First-principles data

With r²SCAN, we obtain for cubic C [Fd-3m] (under a constant hydrostatic pressure of 4 GPa, in tension along [111], other stresses relaxed, stress and strain counted from the hydrostatic state) (remark: not checked against measurements) an ideal tensile strength (ITS, first local maximum in true stress) of 90.4 GPa and an engineering tensile strain at peak stress of 12.5 %. With HSE06 on r2SCAN geometries, we obtain for an ordered alloy with arsenic at a site fraction x = 1/8 on the silicon sublattice of Si [Fd-3m] (neutral Si7As cell of symmetry P-43m, in tension along [111], other stresses relaxed) (remark: not checked against measurements; earlier instabilities weren't tested) a theoretical tensile strength (estimated at the strain of the r2SCAN stress peak) of 15.8 GPa. Calculations on an ordered alloy with gallium at a site fraction x = 1/4 on the indium sublattice of InP [F-43m] (neutral In3GaP4 cell of symmetry P-43m, in tension along [111], other stresses relaxed) with GGA-PBEsol (remark: not checked against measurements; earlier instabilities weren't tested) yield an ideal tensile strength (ITS, first local maximum in true stress) of 12.3 GPa, an engineering tensile strain at peak stress of 14.4 % and a solute-induced relative change in the host's ideal strength in tension of -1.5 %. With r²SCAN, we obtain for Mo [Im-3m] (under a constant hydrostatic pressure of 8 GPa, in tension along [100], other stresses relaxed, stress and strain counted from the hydrostatic state) (remark: not checked against measurements) an ideal tensile strength (ITS, first local maximum in true stress) of 33.7 GPa and an engineering tensile strain at peak stress of 12.5 %. With r²SCAN, we obtain for cubic AlNi [Pm-3m] (under a constant hydrostatic tension of 2 GPa, in tension along [111], other stresses relaxed, stress and strain counted from the hydrostatic state) (remark: not checked against measurements; in r2SCAN an instability sets in before the peak) an ideal tensile strength (ITS, first local maximum in true stress) of 24.5 GPa and an engineering tensile strain at peak stress of 25 %. With RPBE, we obtain for interstitial B at the Σ3 (111)[1-10] symmetric tilt grain boundary in bcc W (one B atom per 0.17 nm² of boundary, pulled along its normal at 0 K with the lateral lattice held, 30-site bicrystal 4.5 Å across at its narrowest with boundaries 14 Å apart) (remark: not checked against measurements; usually a few % past an instability) a maximum normal stress in a first-principles tensile test of 41.3 GPa. Calculations on substitutional Ga at the Σ5(210)[001] symmetric tilt grain boundary in fcc Al (one Ga atom per 0.18 nm² of boundary, pulled along its normal at 0 K with the lateral lattice held, 32-site bicrystal 4.0 Å across at its narrowest with boundaries 15 Å apart) with GGA-PBEsol (remark: not checked against measurements; usually a few % past an instability) yield a maximum normal stress in a first-principles tensile test of 8.8 GPa. Calculations on rhombohedral Al2O3 [R-3c] (corundum-type structure, in tension along [10-10], other stresses relaxed) with RPBE (remark: the same calculation in r2SCAN missed its lab check) yield an ideal tensile strength (ITS, first local maximum in true stress) of 22.4 GPa. Calculations on orthorhombic NiSi [Pnma] (MnP-type structure, axes b < a < c, in tension along [101], other stresses relaxed) with RPBE (remark: the same calculation in r2SCAN missed its lab check; not well converged with the k-mesh, so an early peak may not be real; the crystal gives way abruptly) yield an ideal tensile strength (ITS, first local maximum in true stress) of 3.70 GPa. With r²SCAN, we obtain for hexagonal GaN [P63mc] (wurtzite structure, in tension along [2-1-13], other stresses relaxed) (remark: this method missed its lab check) an ideal tensile strength (ITS, first local maximum in true stress) of 37.6 GPa and a σ_ideal/E of 0.134. With r²SCAN, we obtain for cubic CoSi2 [Fm-3m] (fluorite-type structure, in tension along [100], other stresses relaxed) (remark: this method missed its lab check; run without spin, though a magnetic state lies lower at the highest stress; in r2SCAN an instability sets in before the peak) an ideal tensile strength (ITS, first local maximum in true stress) of 42.7 GPa and a σ_ideal/E of 0.299. Calculations on tetragonal Al3Nb [I4/mmm] (D022 structure, in tension along [110], other stresses relaxed) with GGA-PBEsol (remark: the same calculation in r2SCAN missed its lab check) yield an ideal tensile strength (ITS, first local maximum in true stress) of 25.8 GPa.